Task: estimate the r2SCAN meta-GGA result for S diffusion in bulk Ir (remark: this method missed its lab check).
Answer: energy of substitutional S relative to the lowest-energy S configuration there 0.00 eV and ΔE(S_Ir–V_Ir) vs. the lowest-energy S configuration there 0.74 eV

Task: estimate the RPBE result for S diffusion along the Σ5 (001) twist grain boundary in fcc Rh (remark: the same calculation in r2SCAN missed its lab check).
Answer: energy of substitutional S relative to the lowest-energy S configuration there 0.00 eV, ΔE(S_Rh–V_Rh) vs. the lowest-energy S configuration there 0.68 eV and ΔE_int for S (interstitial or interstitialcy, relative to the most stable S state there) 0.09 eV

Task: estimate the DFT (PBEsol) result for S diffusion along the Σ9 (114)[11̄0] STGB in fcc Cu (remark: the same calculation in r2SCAN missed its lab check).
Answer: energy of substitutional S relative to the lowest-energy S configuration there 0.00 eV, ΔE(S_Cu–V_Cu) vs. the lowest-energy S configuration there 0.61 eV and ΔE_int for S (interstitial or interstitialcy, relative to the most stable S state there) 0.95 eV